DFT results

| formula | symmetry | method | result | expt. |
|---|---|---|---|---|
| GdDyBr6 | C2, no. 5 | r2SCAN+rVV10 | volume 34.8 Å³/atom | - |
| Ca2MgGa2 | C2/m, no. 12 | r2SCAN meta-GGA | interband ε2 (0.5 eV) 47; interband ε2 (0.75 eV) 23; interband ε2 (1 eV) 21; interband ε2 (1.25 eV) 23; interband ε2 (1.5 eV) 27; interband ε2 (2 eV) 16 | - |
| L12 ScAl3 | Pm-3m, no. 221 | r2SCAN meta-GGA | reflectance (450 nm) 63 %; reflectance (550 nm) 65 %; reflectance (633 nm) 59 %; reflectance (650 nm) 59 % | - |
| CeInOSe2 | P4/nmm | HSE06 hybrid DFT | calculated band gap 0.00 eV | - |
| BaPd2P4 | I4/mmm, no. 139 | r2SCAN meta-GGA | colour CIELAB (L*) 67; colour CIELAB (a*) -2; colour CIELAB (b*) 11; colour CIELAB (C*) 11 | - |
| Ti2NiPd6 | Fmmm, no. 69 | r2SCAN meta-GGA | interband ε2 (0.5 eV) 54; interband ε2 (0.75 eV) 39; interband ε2 (1 eV) 42; interband ε2 (1.25 eV) 44; interband ε2 (1.5 eV) 40; interband ε2 (2 eV) 29 | - |
| Ca3Rh2Sn7 | Cmmm, no. 65 | r2SCAN meta-GGA | energy of formation -0.55 eV/atom | - |
| Ta2FeRu | Fm-3m | r2SCAN meta-GGA | magnetisation 0.32 T; spin polarisation at Fermi level 50 % | - |
| V6CuAl5 | Immm, no. 71 | r2SCAN meta-GGA | elastic constant (C11) 215 GPa; elastic constant (C12) 54.7 GPa; elastic constant (C13) 76.0 GPa; elastic constant (C22) 234 GPa; elastic constant (C23) 107 GPa; elastic constant (C33) 187 GPa | - |
| YRh2In | P4/mmm, no. 123 | r2SCAN meta-GGA | absorption of a small sphere in water (400 to 700 nm) 19 μm²/μm³; absorption of a small sphere in water (700 to 1350 nm) 5.7 μm²/μm³ | - |
| BaNbV2O8 | P-3m1, no. 164 | HSE06 hybrid DFT | calculated band gap 0.00 eV | - |
| inverse Heusler Mn2NiAl | - | r2SCAN meta-GGA | mean Bader basin volume (Mn) 13.1 Å³; mean Bader basin volume (Ni) 16.3 Å³; mean Bader basin volume (Al) 8.9 Å³ | - |
| ZrIrGa | Pnma, no. 62 | r2SCAN meta-GGA | volume 17.2 Å³/atom | - |
| La2Pd4ZnSb3 | P-4m2, no. 115 | r2SCAN meta-GGA | mean Bader charge (La) 1.60 e; mean Bader charge (Pd) -0.74 e; mean Bader charge (Zn) 0.22 e; mean Bader charge (Sb) -0.15 e | - |
| RbLiGa2Br8 | R-3, no. 148 | HSE06 hybrid DFT | calculated band gap 4.79 eV | - |
| La5O4(SeO3)2Br3 | C2/m, no. 12 | r2SCAN shifted to the HSE06 gap | refractive index at 589 nm (at 33° from c) 1.94; refractive index at 589 nm (along b) 2.00; refractive index at 589 nm (at 29° from a) 2.03 | - |
| Th2CoB10 | Pbam, no. 55 | r2SCAN meta-GGA | unscreened plasma energy of free electrons 3.45 eV; least unscreened plasma energy over polarisations 2.59 eV; lowest plasmon 18.13 eV; sunlight absorbed by an opaque piece 52 %; daylight through a 10 nm film 40 %; width of hyperbolic range 0.00 eV | - |
| MgAsSe3 | R-3, no. 148 | r2SCAN+rVV10 shifted to the HSE06 gap | refractive index at 589 nm (across c) 3.19; refractive index at 589 nm (along c) 2.66 | - |
| BaSnF6 | Fm-3m, no. 225 | r2SCAN meta-GGA | shear modulus 14.6 GPa; Young's modulus 39.3 GPa; Poisson ratio 0.35; density 3.24 g/cm³; hydrostatic bulk modulus 43.3 GPa; universal anisotropy index 13 | - |
| CsTl2AcBr6 | R3, no. 146 | r2SCAN+rVV10 | field gradient Vzz (Cs) 5.62 ×10²¹ V/m²; field gradient's asymmetry (Cs) 0.00; quadrupole coupling size (Cs) 0.466 MHz; highest NQR line (Cs) 0.100 MHz; field gradient Vzz (Ac) 1.23 ×10²¹ V/m²; field gradient's asymmetry (Ac) 0.00 | - |
| RbSn3Cl7 | C2/m, no. 12 | r2SCAN+rVV10 shifted to the HSE06 gap | refractive index at 589 nm (at 25° from c) 2.19; refractive index at 589 nm (at 41° from a) 2.27; refractive index at 589 nm (along b) 2.38 | - |
| C12H16CoN2O6 | C2/c, no. 15 | r2SCAN+rVV10 | nearest neighbours (H–O) 0.99 Å; nearest neighbours (H–C) 1.08 Å; nearest neighbours (C–O) 1.25 Å; nearest neighbours (N–C) 1.34 Å; nearest neighbours (Co–O) 2.08 Å | - |
| MnTa2O6 | P2/c | r2SCAN+U | energy above hull 22 meV/atom; density 8.06 g/cm³; formation energy with spin-orbit coupling -2.976 eV/atom | MnTa2O6 (manganotantalite, Pbcn): density 8.003 g/cm³ (given as specific gravity) |
| FePdAl2 | P4/mmm | r2SCAN meta-GGA | mean spins with what they induce (Fe) 1.07 μB | - |
| TlFeMo2O8 | Pnma, no. 62 | r2SCAN+U | bulk over shear modulus 1.33; longitudinal sound speed 3.33 km/s; transverse sound speed 2.04 km/s; mean sound speed 2.25 km/s; Debye temperature 268 K; minimum lattice thermal conductivity 0.66 W/(m K) | - |
| C14H10Cl2N2O | P-1, no. 2 | r2SCAN+rVV10 | energy of formation -0.09 eV/atom | - |
| CaLaNi4In2 | Pmm2, no. 25 | r2SCAN meta-GGA | electrons per atom (filled shells, La 5d) 2.5; band centre from the Fermi level (filled shells, La 5d) -2.51 eV; electrons per atom (filled shells, La 4f) 0.2; band centre from the Fermi level (filled shells, La 4f) -1.64 eV; electrons per atom (filled shells, Ni 3d) 8.9; band centre from the Fermi level (filled shells, Ni 3d) -1.67 eV | - |
| Fe2P-type CoNiP | - | r2SCAN meta-GGA | energy of formation -0.51 eV/atom | - |
| Cs2HgTeBr6 | Fm-3m, no. 225 | HSE06 hybrid DFT | calculated band gap with spin-orbit coupling 0.07 eV | - |
| TiFeCo6 | P4/mmm, no. 123 | r2SCAN meta-GGA | absorption of a small sphere in water (400 to 700 nm) 11 μm²/μm³; absorption of a small sphere in water (700 to 1350 nm) 3.7 μm²/μm³ | - |
| C12H8MnN4S2 | C2/c, no. 15 | r2SCAN+rVV10 | energy above hull 216 meV/atom; cohesive energy 5.21 eV/atom; density 1.73 g/cm³ | - |
| SrInAs | Pnma, no. 62 | r2SCAN+rVV10 | reflectance (450 nm) 44 %; reflectance (550 nm) 43 %; reflectance (633 nm) 40 %; reflectance (650 nm) 39 % | - |